compound  symmetry  case  theory  result  experimental value
Li₂CuSn  F4̄3m  spin-orbit: if heavy  the Boltzmann equation for a metal (on r2SCAN's electron-phonon coupling, with PBEsol's spin-orbit correction)  phonon-limited resistivity at 300 K 7.69 μΩ cm; phonon-limited resistivity at 300 K along the best direction in r2SCAN, with any correction for spin-orbit coupling 7.69 μΩ cm; ratio of the highest to the lowest resistivity by direction in r2SCAN, with any correction for spin-orbit coupling 1.00; mean free path of electrons at 300 K in r2SCAN, with any correction for spin-orbit coupling 15.4 nm; Drude lifetime of the electrons at 300 K in r2SCAN, with any correction for spin-orbit coupling 14.1 fs; resistivity at 300 K of a square wire 8 nm wide in r2SCAN, with any correction for spin-orbit coupling 20.6 μΩ cm  -
Zr₆C₂ON₂  C2/m  spin-orbit: if heavy  phonons alone in r2SCAN, at 300 K  phonon-limited resistivity at 300 K 36.90 μΩ cm; mean free path of electrons at 300 K in r2SCAN, with any correction for spin-orbit coupling 6.5 nm  -
CoBe₈Ga  R3̄m  spin-orbit: if heavy  phonons alone in r2SCAN, at 300 K  phonon-limited resistivity at 300 K 28.72 μΩ cm; mean free path of electrons at 300 K in r2SCAN, with any correction for spin-orbit coupling 6.3 nm  -
Sc₄ZrN₅  I4/m  spin-orbit: if heavy  phonons alone in r2SCAN, at 300 K  phonon-limited resistivity at 300 K 11.82 μΩ cm; mean free path of electrons at 300 K in r2SCAN, with any correction for spin-orbit coupling 17.2 nm  -
Rh₈ZnSi₃  Pm  spin-orbit: if heavy  phonons alone in r2SCAN, at 300 K  phonon-limited resistivity at 300 K 55.48 μΩ cm; mean free path of electrons at 300 K 3.4 nm  -
Sc₂NSe  P6₃/mmc  spin-orbit: if heavy  phonons alone in r2SCAN, at 300 K  phonon-limited resistivity at 300 K 39.11 μΩ cm; mean free path of electrons at 300 K in r2SCAN, with any correction for spin-orbit coupling 4.3 nm  -
ZrN (zirconium(III) nitride)  P6₃/mmc  spin-orbit: if heavy  phonons alone in r2SCAN, at 300 K  phonon-limited resistivity at 300 K 47.29 μΩ cm; mean free path of electrons at 300 K in r2SCAN, with any correction for spin-orbit coupling 2.9 nm  ZrN (cubic, Fm-3m): resistivity 21.1 μΩ cm
Mn₃Co₃GeSiP  P6̄  -  phonons alone in PBEsol, with the spins held in order, at 300 K  phonon-limited resistivity at 300 K 47.25 μΩ cm; phonon-limited mean free path of electrons at 300 K 7.2 nm  -
Co₂InP  Pmmn  spin-orbit: if heavy  phonons alone in r2SCAN, at 300 K  phonon-limited resistivity at 300 K 12.60 μΩ cm; mean free path of electrons at 300 K in r2SCAN, with any correction for spin-orbit coupling 10.9 nm  -
Cr9C7N2  P-6m2  spin-orbit: if heavy  phonons alone in r2SCAN, at 300 K  phonon-limited resistivity at 300 K 8.28 μΩ cm; mean free path of electrons at 300 K in r2SCAN, with any correction for spin-orbit coupling 22.9 nm  -
Y₅Ir₂Si  I4/mcm  spin-orbit: if heavy  the Boltzmann equation for a metal (on r2SCAN's electron-phonon coupling, with PBEsol's spin-orbit correction)  phonon-limited resistivity at 300 K 265.81 μΩ cm; phonon-limited resistivity at 300 K along the best direction in r2SCAN, with any correction for spin-orbit coupling 242.06 μΩ cm; ratio of the highest to the lowest resistivity by direction in r2SCAN, with any correction for spin-orbit coupling 1.15; mean free path of electrons at 300 K 1.3 nm; Drude lifetime of the electrons at 300 K in r2SCAN, with any correction for spin-orbit coupling 5.8 fs; resistivity at 300 K of a square wire 8 nm wide in r2SCAN, with any correction for spin-orbit coupling 262.6 μΩ cm  -
Sc₂ZrN₃  Immm  spin-orbit: if heavy  phonons alone in r2SCAN, at 300 K  phonon-limited resistivity at 300 K 11.18 μΩ cm; mean free path of electrons at 300 K in r2SCAN, with any correction for spin-orbit coupling 12.9 nm  -
Sc₄MgB₄N₃  P3̄m1  spin-orbit: if heavy  phonons alone in r2SCAN, at 300 K  phonon-limited resistivity at 300 K 25.89 μΩ cm; mean free path of electrons at 300 K in r2SCAN, with any correction for spin-orbit coupling 12.0 nm  -
Sc₂AlSi₂  Immm  spin-orbit: if heavy  phonons alone in r2SCAN, at 300 K  phonon-limited resistivity at 300 K 19.72 μΩ cm; mean free path of electrons at 300 K in r2SCAN, with any correction for spin-orbit coupling 8.4 nm  -
Mn₂Fe₃Ga₃  Cmmm  -  phonons alone in PBEsol, with the spins held in order, at 300 K  phonon-limited resistivity at 300 K 39.03 μΩ cm; phonon-limited mean free path of electrons at 300 K 10.0 nm  -
Y₂NiRh  Fm3̄m  spin-orbit: if heavy  phonons alone in r2SCAN, at 300 K  phonon-limited resistivity at 300 K 7.84 μΩ cm; mean free path of electrons at 300 K in r2SCAN, with any correction for spin-orbit coupling 14.0 nm  -